Compound, Case, Functional, Remark, Result
gaseous MnBr3, name: manganese tribromide, G0W0@ωB97X-D3(BJ)//ωB97X-D3(BJ), not checked against measurements, "binding energy of occupied level 1, counted from the highest, with levels of like energy grouped 10.5 eV; binding energy of occupied level 2, counted from the highest, with levels of like energy grouped 10.5 eV; binding energy of occupied level 3, counted from the highest, with levels of like energy grouped 10.7 eV; binding energy of occupied level 4, counted from the highest, with levels of like energy grouped 10.8 eV; binding energy of occupied level 5, counted from the highest, with levels of like energy grouped 11.1 eV; binding energy of occupied level 6, counted from the highest, with levels of like energy grouped 11.3 eV"
"3C-SiC:Mg (F-43m, [Mg] = 1.5×10²¹ cm⁻³, 3.12% of C sites)", "periodic array of neutral dopants, at the undoped r2SCAN lattice, site symmetry 3m, no spin-orbit coupling", TASK on r2SCAN geometries, "not checked against measurements; another form is close in energy, and other methods may prefer it", "v/v0 of the valence band, unfolded, at the energy one hole per dopant would reach 0.93; retained spectral weight of the unfolded valence band at the energy corresponding to one hole per dopant 72 %; valence-band weight on Mg at the depth one hole per dopant would empty the band to 0.2 %; percentage of valence-band character on the replaced atom in the pristine host at the Fermi energy set by one hole per dopant 2.3 %"
"SiH3(NMe2) adsorbed on fluorinated MgO(111), with 13.1 bridging F per nm²", "coverage 1.09 per nm², intact", HSE06-D3//r2SCAN+rVV10, not checked against measurements, E_ads (negative for stable adsorption) -0.54 eV
a-InGaZnO (In:Ga:Zn = 4:1:1), "O atom (bonded to 2 In, 1 Ga and 1 Zn; 3.05 Å from the defect) at an O vacancy (charge +2; the missing O was bonded to 4 In; nearest metals In at 2.0 Å, In at 2.6 Å, In at 2.6 Å, In at 2.7 Å and In at 3.6 Å)", DFT (r2SCAN), such values missed their lab check; a learned potential made the glass; includes a lasting rearrangement of the glass, ¹⁷O quadrupole coupling C_Q (eQV_zz/h) 2.93 MHz; electric field gradient asymmetry parameter 0.70